{"compound": "Zr2Ti3VN8", "space_group": "Cm", "method": "PET-OMat-S (machine-learned potential)", "K0 [GPa]": 227}
{"compound": "ScHfCu", "space_group": "I4mm", "method": "PBEsol", "K0 [GPa]": 96}